We ran r²SCAN on VAs (Cmcm) and found that its shear modulus is 79 GPa and its Young's modulus is 191 GPa.